Formula, Space group, Case, Functional, Surface energy γ [J/m²]
(10-11)-oriented TiCo6Si6 surface, "P6/mmm, hexagonal", 3.6 Å thick, PBEsol, 2.33